{"formula": "amorphous form of InGaZnO₄", "case": "O atom (bonded to 1 In, 1 Ga and 1 Zn; to 1 In, 1 Ga and 2 Zn without the defect; 3.21 Å from the defect) at an O vacancy holding two H (charge +2; as one H on metal and a hydroxyl; the missing O was bonded to 3 In and 1 Zn; nearest metals In at 1.8 Å, Zn at 2.0 Å, In at 2.4 Å, In at 2.6 Å and Ga at 3.5 Å)", "xc": "HSE06 on r²SCAN geometries", "remark": "such values missed their lab check; a learned potential made the glass; includes a lasting rearrangement of the glass; the sign means little, as η is near 1", "¹⁷O quadrupolar coupling constant C_Q [MHz]": 4.39}